First-principles data

Crystal  Symmetry  System  Theory  Remark  Result  expt.
Rh7Ni5  Pmm2, No. 25  -  HSE06  -  magnetic moment per atom 0.74 μB per atom  -
Mo3VS7Te  Pm, No. 6  -  optPBE-vdW  -  electronic density of states near the Fermi level (within about 0.4 eV) 0.422 states/eV per atom  -
La2PdNiBi2  P-6m2, No. 187  -  AM05  -  electronic density of states near the Fermi level (within about 0.2 eV) 0.498 states/eV per atom  -
C10H4As2S2  P21/c  -  r²SCAN+D3(BJ)  -  ⟨d_NN⟩ (As site, 2-fold coordination) 1.910 Å  -
HfZr2S3Se3  Cm, No. 8  -  r²SCAN+rVV10  -  orientationally averaged effective hole mass (harmonic average) 0.345 m0  -
B2 CoFe  -  [001] axis strained uniaxially by -0.8%  PET-OMat-S (machine-learned potential)  -  energy relative to the unstrained structure 0.315 meV per atom; σ (uniaxial, tension positive) -1.014 GPa  -
SrCa3Ir2Ag2N2  Pmma  -  LDA  doubtful: it includes the strain energy of another functional's geometry  E_f -0.76 eV/atom  -
Pr2Zr2O5S2  I4/mmm, No. 139  biaxial ε_∥ = +1.5%, (001) plane  HSE06  -  calculated energy gap 3.17 eV  -
In5AlP4As2  P3m1, No. 156  biaxial ε_∥ = +2%, (11-20) plane  r²SCAN  -  energy relative to the unstrained structure 8.485 meV per atom; average in-plane stress (σ_xx + σ_yy)/2 (tensile > 0) 2.597 GPa  -
kawazulite (Bi2Te2Se)  -  uniaxial strain ∥ [1-100]: +1.5%, transverse dimensions constant  r²SCAN+D3(BJ)  -  calculated energy gap 0.52 eV  unstrained Bi2Te2Se (R-3m): band gap 0.3 eV
In3AlNP3  P3m1, No. 156  -  B1WC  -  calculated energy gap 0.15 eV  -
Hf4WN4  I4/m  -  BLYP  -  electronic density of states near the Fermi level (within about 0.2 eV) 0.180 states/eV per atom  -